Computed values

* crystalline Hf3TaN4/a-HfO2 interface, with 2 interfacial O atoms per nm²: r2SCAN (remark: a learned potential made the glass; this method failed its lab check) metal gate effective work function 3.787 eV
* largely disordered LuW/a-HfO2 interface, with 7 interfacial O atoms per nm²: r2SCAN (remark: a learned potential made the glass; this method failed its lab check) metal gate effective work function 3.369 eV